First-principles data

* W [Im3̄m], ordered alloy formed by replacing 1 out of every 16 W atoms with Sn, uncharged W₁₅Sn ordered cell, symmetry Pm-3m: PBEsol mean lattice constant a (of the host's cell) 3.168 Å